Crystal  Symmetry  Case  Theory  Remark  Result
TiSi  Pnma  dissolved Pd, rich limits set by the pure elements or spontaneous vacancies, ignoring other compounds  RPBE on r²SCAN geometries  the same calculation in r2SCAN missed its lab check  activation energy for Ti-vacancy-mediated diffusion at equilibrium under Ti-rich conditions, referenced to the most stable site 7.92 eV; activation energy for Ti-vacancy-mediated diffusion at equilibrium under Si-rich conditions, referenced to the most stable site 4.26 eV
TiSi2  #63  Ni solute, rich limits from the elemental reference phases or the onset of spontaneous vacancy formation, neglecting secondary compound phases  optB86b-vdW on r²SCAN geometries  the same calculation in r2SCAN missed its lab check  activation energy for Ti-vacancy-mediated diffusion at equilibrium under Ti-rich conditions, referenced to the most stable site 10.14 eV; activation energy for Si-vacancy-mediated diffusion at equilibrium under Ti-rich conditions, referenced to the most stable site 1.49 eV; activation energy for Ti-vacancy-mediated diffusion at equilibrium under Si-rich conditions, referenced to the most stable site 5.90 eV; activation energy for Si-vacancy-mediated diffusion at equilibrium under Si-rich conditions, referenced to the most stable site 2.34 eV
TiC  #225  Na solute, rich limits from the elemental reference phases or the onset of spontaneous vacancy formation, neglecting secondary compound phases  optB86b-vdW on r²SCAN geometries  the same calculation in r2SCAN missed its lab check; this route is in doubt  activation energy for Ti-vacancy-mediated diffusion at equilibrium under Ti-rich conditions, referenced to the most stable site 7.67 eV; activation energy for Ti-vacancy-mediated diffusion at equilibrium under C-rich conditions, referenced to the most stable site 6.81 eV
TiB2  #191  Nb solute, rich limits from the elemental reference phases or the onset of spontaneous vacancy formation, neglecting secondary compound phases  r²SCAN  this method missed its lab check; may not be converged with the cell's size; this route is in doubt  activation energy for Ti-vacancy-mediated diffusion at equilibrium under Ti-rich conditions, referenced to the most stable site 12.26 eV; activation energy for Ti-vacancy-mediated diffusion at equilibrium under B-rich conditions, referenced to the most stable site 8.90 eV
TiN  #225  Ca solute, rich limits from the elemental reference phases or the onset of spontaneous vacancy formation, neglecting secondary compound phases  RPBE on r²SCAN geometries  the same calculation in r2SCAN missed its lab check  activation energy for Ti-vacancy-mediated diffusion at equilibrium under Ti-rich conditions, referenced to the most stable site 5.09 eV; activation energy for Ti-vacancy-mediated diffusion at equilibrium under N-rich conditions, referenced to the most stable site 3.33 eV
RuTi  #221  Zr solute, rich limits from the elemental reference phases or the onset of spontaneous vacancy formation, neglecting secondary compound phases  r²SCAN  this method missed its lab check; this route is in doubt  activation energy for Ti-vacancy-mediated diffusion at equilibrium under Ru-rich conditions, referenced to the most stable site 4.62 eV; activation energy for Ti-vacancy-mediated diffusion at equilibrium under Ti-rich conditions, referenced to the most stable site 6.31 eV
Ti5Si3  #193  Os solute, rich limits from the elemental reference phases or the onset of spontaneous vacancy formation, neglecting secondary compound phases  optB86b-vdW on r²SCAN geometries  the same calculation in r2SCAN missed its lab check  activation energy for Ti-vacancy-mediated diffusion at equilibrium under Ti-rich conditions, referenced to the most stable site 6.34 eV; activation energy for Ti-vacancy-mediated diffusion at equilibrium under Si-rich conditions, referenced to the most stable site 4.53 eV